Simulation summary

According to PBE0-D3(BJ)//ωB97X-D3(BJ), gaseous C6H6 (name: benzene) has an ionization energy without geometry relaxation of 9.27 eV and an adiabatic ionisation potential (AIP) of 9.06 eV.
According to optB88-vdW//rev-vdW-DF2, the surface reaction CH₂CCH_ads → CH₂_ads + CHC_ads on NiSi₂(111), Si termination (remark: the same calculation in rev-vdW-DF2 missed its lab check) has an activation energy from the adsorbed reactant of 2.10 eV.
According to r²SCAN+rVV10, AlN with 25% cation-site Gd doping in the layered-hexagonal (h-BN-type) phase, layers held planar (σ = 0, single SQS configuration, Al₃₆Gd₁₂N₄₈) has an effective coordination number around Al of 4.0, a mean bond distance of Al to its bonded neighbours of 1.954 Å, an effective coordination number around Gd of 4.7, a mean bond distance of Gd to its bonded neighbours of 2.267 Å, an effective coordination number around N of 3.7 and a mean bond distance of N to its bonded neighbours of 1.989 Å.
According to r²SCAN+rVV10 on rescaled PBEsol geometries, the Mo impurity on the (111) surface of cubic Cu [Fm3̄m, no. 225] (non-reconstructed (557) vicinal, terraces 12.4 Å across bounded by close-packed type-A steps (square-faceted risers), Mo line density 1 per 7.6 Å of step) (remark: not checked against measurements; a single point with large forces left, so relaxing it would change the energy; relaxed with another moment than this method's; a lower electronic state may be missing) has a step-edge binding energy Eb (most favourable terrace site to most favourable step site, positive for attraction to the step) of 0.20 eV, a change in step line energy upon Mo segregation from the terrace to the step edge of -27 meV/Å, a log₁₀(θ_step/θ_terrace) for the most favorable step and terrace sites in the dilute Boltzmann limit at 25 °C of 3.4, a log₁₀(θ_step/θ_terrace) for the most favorable step and terrace sites in the dilute Boltzmann limit at 200 °C of 2.1 and a log₁₀(θ_step/θ_terrace) for the most favorable step and terrace sites in the dilute Boltzmann limit at 400 °C of 1.5.
At the DD-r²SCAN level, Cu substituting for Hf in m-HfO₂ (minimum-energy configuration at every charge state) (remark: not checked against measurements) shows a V_rel (q = -3, EF = VBM) of 9.8 Å^3, a relaxation volume in charge state -3 with the Fermi level at the conduction band minimum of 6.0 Å^3, a dE_f/dε_∥ ((001) biaxial strain, tension positive, charge state -3, EF = E_VBM) of -208 meV/% and a formation energy strain slope, uniaxial tension ∥ [100], q = -3, EF − E_VBM = 0 of -166 meV/%.
At the harmonic transition-state theory on optB88-vdW//rev-vdW-DF2 level, NH₃_ad + Cl_ad → NH₂_ad + HCl_ad on TiSi(210) (Si-terminated, b < c < a) (remark: the same calculation in rev-vdW-DF2 missed its lab check on barriers) shows a log10 kb (s⁻¹ per site, unit coverages) at 300 °C of 11.9.
According to r2SCAN, an O atom (bonded to 2 In and 1 Ga; 3.40 Å from the defect) at an O vacancy (charge 0; the missing O was bonded to 2 In and 1 Ga; nearest metals Ga at 1.6 Å, In at 2.2 Å, In at 2.6 Å, Ga at 3.0 Å and In at 3.6 Å) in amorphous In-Ga-O with In:Ga = 3:1 (remark: not checked against measurements; a learned potential made the glass; with the core hole its sign may differ) has an initial-state O 1s core-level shift (CLS) from the mean O binding energy in the defect-free film of 0.04 eV and a change in the atom's initial-state O 1s binding energy on introducing the defect of 0.10 eV.
At the PBE0-D3(BJ)//ωB97X-D3(BJ) level, the reaction ReOF₅(g) + e⁻ → ReOF₄⁺(g) + F(g) + 2e⁻ (remark: not checked against measurements) shows a 0 K thermochemical limit for the reaction of 13.14 eV.
At the HISS level, V_O near the SiO₂/4H-SiC(11̄00) interface (z = 2.6 Å into a-SiO₂ (z = 0 at interface 2), bonding neighbors: 2 Si) (remark: one site in one model; the same calculation in HSE06 missed its lab check) shows a position of the +2/0 charge transition level relative to the valence-band maximum of 4H-SiC of 0.48 eV.
At the r²SCAN+rVV10//rev-vdW-DF2 level, the reaction 1/2 [Cu(Me-amd)]2(g) + [AlCl3]2(g) + 5/2 H2(g) → CuAl2(s) + CH3CHNCH3(g) + HCN(g) + 6 HCl(g) (Me-amd: N,N'-dimethylacetamidinate) (remark: this method missed its lab check, putting depositions too far uphill) shows a ΔEel for the reaction of 8.68 eV, a Gibbs free energy change at 200 °C for gaseous reactants and products each at 1 bar of 5.45 eV, a Gibbs free energy change at 300 °C for gaseous reactants and products each at 1 bar of 4.83 eV and a Gibbs free energy change at 400 °C for gaseous reactants and products each at 1 bar of 4.22 eV.
According to HSE06, Cr on Al's site in α-Al2O3 [R-3c] (charge 0, spin 3/2, about C3 symmetry, nucleus: O with 3 Al at 1.84 to 1.96 Å and 1 Cr at 1.94 Å, 1.94 Å from the atom with the most spin, mean of 3 alike) has a ¹⁷O isotropic hyperfine coupling constant of 2.11 MHz, an anisotropic ¹⁷O hyperfine coupling constant b (A∥ = a + 2b) of 1.52 MHz, a ¹⁷O nuclear quadrupole coupling e²Qq/h of 2.44 MHz, a quadrupolar asymmetry parameter ηQ of 0.57, a net spin within the atom's Voronoi cell of 0.033 electrons and a local s-channel spin population (PAW-sphere projection) of -0.001 electrons.
At the LAK + Boltzmann transport with a constant mean free path level, Ca3Au [Pnma] (r2SCAN structure, axes c < a < b) (remark: the same calculation in r2SCAN missed its lab check) shows an apparent Hall density at T = 295 K based on the magnitude of the average RH of 4.33 ×10²² cm⁻³ and a 295 K Hall mobility per nm of MFP of 0.671 cm² V⁻¹ s⁻¹.
At the r²SCAN+rVV10 level, antipolar o-HfO₂ (Pbca) doped with 3.12 cat.% Nb and with N on 1.56% of the anion sites (σ = 0, single SQS configuration, Hf₃₁NbO₆₃N) (remark: not checked against measurements) shows an energy relative to the polar o-phase (Pca2_1) of -18.7 meV per formula unit.
At the transition-state theory on ωB97M-V//r²SCAN+rVV10 level, the reaction O-H* + HfCp2Cl2 → O-Hf(C5H5)2Cl* + HCl (HfCp2Cl2 = dichlorobis(cyclopentadienyl)hafnium) on methylated amorphous SiO2 (a model of SiOCH), with 2.8 Si-CH3 and 1.4 OH per nm² (1.45 nm² cell, gas at 10 Pa) (remark: r2SCAN+rVV10 missed its lab check on sticking probabilities; one patch of a glass that a learned potential made; the slab may have a lower form) shows an Arrhenius parameter Ea for the rate constant from the adsorbed state at 250 °C of 0.60 eV, a log10 of the surface reaction rate constant relative to the adsorbed state, k in s⁻¹, T = 250 °C of 6.0, a log kb (base 10, backward reaction, s⁻¹) at 250 °C of 7.6 and a log10 of the probability of reaction per gas-surface collision at 250 °C of -4.0.
According to r²SCAN+rVV10, a free-standing (101)-cut membrane of rutile-structured TiO₂ (P42/mnm) comprising 3 cationic layers (unpassivated) (remark: not checked against measurements) has a surface energy γ (mean of both faces) of 1.6 J/m^2 and a magnitude of the vacuum-level offset between the two faces of 0.00 eV.
According to ωB97X-D3(BJ), the prereaction complex for MoOF₄(g) + SiCl(OSiH₃)₃(g) → MoOClF₃(g) + SiF(OSiH₃)₃(g) (singlet; second reactant: a molecular model of a chloride; surface modeled: silica) has a d(Mo–F) for the bond broken by the reaction of 1.85 Å, a Mayer bond order (MBO) of the Mo–F bond cleaved during the reaction of 0.87, a d(Si–Cl) for the bond broken by the reaction of 2.03 Å, a Mayer bond order (MBO) of the Si–Cl bond cleaved during the reaction of 1.19, a r(Mo–Cl) for the bond made in the reaction of 4.57 Å and a Mo-Cl Mayer bond order (bond formed by the reaction) of 0.00.